## amorphous InGaZnO₄ cooled from the melt at 3 K/ps, Ga atom (bonded to 4 O; 2.80 Å from the defect) at an O vacancy (charge +2; the missing O was bonded to 3 In; nearest metals In at 2.3 Å, In at 2.6 Å, In at 2.7 Å, Ga at 2.8 Å and Ga at 3.1 Å)
r2SCAN results
remark: not checked against measurements; a learned potential made the glass; without the cell's charged background, about 0.2 eV higher per unit of positive charge; with the core hole its sign may differ
initial-state Ga 1s binding-energy shift (relative to its element's mean in the defect-free film): -0.02 eV
initial-state Ga 1s binding-energy shift (relative to the same atom without the defect): 0.10 eV